{"formula": "melt-quenched amorphous InGaZnO4 (quench rate 3 K/ps)", "case": "O vacancy (charge +1; the missing O was bonded to 1 In, 1 Ga and 2 Zn; nearest metals In at 1.7 Å, Ga at 2.0 Å, Zn at 2.3 Å, Zn at 2.6 Å and Ga at 3.5 Å)", "xc": "LAK on r2SCAN geometries", "remark": "not checked against measurements; a learned potential made the glass; this form is never the stable one in HSE06", "square root of the second central moment of the full EPR spectrum due to In, Ga and H hyperfine interactions [mT]": 681.7, "standard deviation σ of the entire In, Ga and H hyperfine pattern in ESR after removing the nucleus with the largest contribution [mT]": 6.0, "fractional spin participation ratio in a supercell of approximately 170 atoms": 0.027}